Calculated properties

Task: estimate the HSE06 hybrid DFT result for an O vacancy near the interface of Hf₀.₅Zr₀.₅O₂/SiO₂ on Si(001) (2.7 Å into the amorphous Hf0.5Zr0.5O2 from interface 2, the first interface of SiO2 with Hf0.5Zr0.5O2, at a site bonded to 1 Hf + 2 Zr) (remark: one site in one model; a metastable level; includes a wider rearrangement of the stack; not converged with the cell's size; a lower structure may be missing; this method missed its lab check; includes rebonding).
Answer: mass-weighted distortion ΔQ (+2/+1) 31.0 amu^½ Å

Q: What does DFT (PBEsol) give for the band of the umbrella of CH3 bonded to three Mo (mixed with the antisymmetric deformation of CH3 bonded to three Mo; one mode per cell) at the reacting site before the step Me* → CH2* + H* (earlier: Me is adsorbed alone) on pristine Mo(110) slab (in-plane cell area of 1.1 nm²) (remark: such values missed their lab check in r2SCAN+rVV10)?
A: The band position (harmonic approximation) is 1183 cm-1.

Q: What does r2SCAN on HSE06 geometries give for the S-W pair (SO–WHf) in monoclinic hafnium(IV) oxide (charge +1, spin 1/2, on the O site with 4 Hf at a mean 2.20 Å, about C1 symmetry, nucleus: O with 1 W at 1.95 Å and 2 Hf at 2.10 Å, 1.95 Å from the atom with the most spin) (remark: in a test radical the isotropic part was over 25% off the all-electron value)?
A: The isotropic hyperfine interaction with the oxygen-17 nucleus is -2.87 MHz and the uniaxial hyperfine constant b of the oxygen-17 nucleus (A∥ = a + 2b) is -5.15 MHz.

Q: What does r2SCAN with HSE06 band edges give for interstitial P in orthorhombic YF3 (Pnma) (remark: a lower state may be missing; a further charge may be stable)?
A: The highest stable charge state is 5 e.

Task: estimate the LAK ΔSCF on r2SCAN geometries result for a Mo atom (bonded to 2 O at 2.02 to 2.19 Å and 7 Mo at 2.55 to 3.16 Å; bonded to the added O; in the electrode's outer plane) at interstitial O (1.1 Å outside the electrode's outer plane) in a stack of amorphous Al₂O₃ sandwiched between Mo(110) electrodes with 6.2 additional O atoms/nm² (remark: atoms' shifts narrowly missed their lab check; one small model of the interface; the stack has a lower, rebuilt form).
Answer: Mo 3d5/2 BE (vs. E_F, calibrated to one measured line) 228.38 eV and Mo 3d BE shift vs. the mean BE inside the defect-free electrode 0.27 eV

Task: estimate the r2SCAN + harmonic transition-state theory result for I migration by the interstitial mechanism in TiAl3 (I4/mmm) (at rest I takes a site of Al and pushes that atom out, in the fastest direction, nearly isotropic, under 1 bar each of HI and H2, as if the solution stayed dilute and no compound formed) (remark: not checked against measurements; the lowest interstitial has a host atom off its site, which may take a high barrier to reach; a lower, broken-up form of the interstitial isn't counted; the small cell strains the saddle, raising its energy; one saddle of the network is mostly a move of host atoms, with an assumed prefactor; a lower path may have been missed; reaching this path from the most stable site may cost more).
Answer: log10 permeability in atoms/(m·s) at 100 °C -85.8, log10 permeability in atoms/(m·s) at 400 °C -40.2 and log10 permeability in atoms/(m·s) at 800 °C -18.9

Q: What does r2SCAN on HSE06 geometries give for Nb on Si's site in zinc-blende SiGe (F-43m) (an ordered alloy, charge -1, spin 1, about Td symmetry, nucleus: Nb with 4 Ge at 2.53 Å, part of the defect and with the most spin)?
A: The net unpaired spin inside the atomic Voronoi polyhedron is 1.507 electrons.

Task: estimate the RPBE on rescaled r2SCAN geometries result for an unsupported 0.71-nm-thick nanosheet with (0001) faces, made of tungsten monocarbide (No. 187) (5 atomic layers thick, W-terminated top and bottom, top side covered with 6.8 ordered Cl adatoms per nm²).
Answer: N(E_F) per atom of the conductor 0.541 states/(eV atom)